DFT results

Within r2SCAN, initial state alone, Sr$_{10}$Sb$_2$Te$_7$ (I$\bar{4}$m2, #119) (element: Sb) is found to have a mean initial-state Sb 3d5/2 core-level binding energy of 526.10 eV and a site-to-site spread (max − min) of Sb 3d5/2 binding energies in the initial-state approximation of 0.00 eV.